Simulation summary

We ran r²SCAN+U on Cu2 La2 O6 Sr1 in I4/mmm and found that its mean Bader basin volume V_Bader of Sr is 15.4 Å³, its mean Bader basin volume V_Bader of La is 18.2 Å³, its mean Bader basin volume V_Bader of Cu is 10.0 Å³ and its mean Bader basin volume V_Bader of O is 12.6 Å³.